DFT results

LiCoF4 (Cmmm) by DFT (PBEsol) (remark: not the ground state; doubtful: the gap is so narrow that the bands may be crossed or inverted) -> computed band gap 0.0 eV